First-principles data

DFT (PBEsol) predicts that cubic CoMn$_7$ (space group Fm$\bar{3}$m, no. 225) (remark: not the ground state; doubtful) has an average DOS within approximately ±0.2 eV of the Fermi level of 1.395 states/eV per atom, an isotropic shear modulus μ (Hill approximation) of 150.2 GPa, a modulus of elasticity (Hill average) of 388.1 GPa, a c$_{11}$ of 429.9 GPa, a c$_{12}$ of 250.3 GPa and a c$_{44}$ of 212.1 GPa.

DFT (PBEsol) predicts that brannerite-type ZnV$_2$O$_6$ (space group C2/m, no. 12) (+2% strain along the [001] axis, no transverse cell relaxation) (remark: doubtful) has an electron band mass of 1.71 m₀.

WC predicts that hexagonal MoPt$_7$ (space group P$\bar{6}$m2, no. 187) has an average DOS within approximately ±0.2 eV of the Fermi level of 1.294 states/eV per atom.

DSH gives rhombohedral NaCl$_3$ (space group R$\bar{3}$m, no. 166) (-0.5% strain applied along the [1$\bar{1}$00] axis) a calculated band gap of 5.36 eV.

DFT-LDA gives trigonal TiSi$_3$TaC$_5$ (space group P3m1, no. 156) a calculated band gap of 0.00 eV.

r2SCAN+rVV10 gives orthorhombic CuAgGe$_4$N$_6$ (space group Amm2, no. 38) an average DOS within approximately ±0.4 eV of the Fermi level of 0.381 states/eV per atom.

PET-MAD-S 1.6 (machine-learned potential) predicts that orthorhombic Ba$_3$Sn$_5$ (space group Cmcm, no. 63) (biaxially strained by +3% in the (001) plane) has a strain energy per atom of 10.70 meV atom⁻¹ and a mean biaxial stress (tension positive) of 1.501 GPa.

WC gives Sc2TiIn (space group P4/mmm) a calculated band gap of 0.00 eV.

PET-OMat-S (machine-learned potential) predicts that In4Co (space group Ibam) has a volume per atom of 23.0 Å3/atom.

r2SCAN meta-GGA gives hexagonal MoRuSi (space group P$\bar{6}$m2, no. 187) (constrained to the MoRuGe lattice) a bulk modulus of 218 GPa.

DFT (PBEsol) predicts that cubic NaTlGeF$_6$ (space group F$\bar{4}$3m, no. 216) has an E$_f$ of -2.47 eV per atom.

r2SCAN-L predicts that TaW2 (space group Fd-3m) has a volume per atom of 17.5 Å3/atom.